Simulation summary

| compound | symmetry | system | method | result | observed |
|---|---|---|---|---|---|
| lanthanum cobalt boride (LaCo4B) | #191 | - | GGA-PBEsol | maximum on-site magnetic moment 1.59 Bohr magnetons; volume magnetization μ0M 0.51 T; abs(P(EF)) 65 %; magnetic energy difference ΔE = E_other − EFM (lowest-energy other order) 21 meV per magnetic atom | saturation moment per atom = 0.533 μB (CeCo4B type) |
| bismuth titanium oxide (Bi2TiO5) | #36 | - | r²SCAN | bulk elastic modulus 40 GPa | - |
| barium calcium silicide (BaCaSi) | #62 | - | G₀W₀@r2SCAN | offset of the lowest direct bandgap above the fundamental bandgap in one-shot GW before excitonic corrections 0.00 eV | - |
| zirconium gallium carbide (Zr3GaC) | #63 | (150) facet | GGA-PBEsol | surface energy per unit area 2.0 J m-2 | - |